Computed values

Within HSE, Nb1 Rb2 Se8 Ta1 Tl4 in P-42m (remark: doubtful: it includes the strain energy of another functional's geometry) is found to have a mixing energy relative to RbTl2NbSe4 and RbTl2TaSe4 in the I-42m structure of 0.005 meV per atom.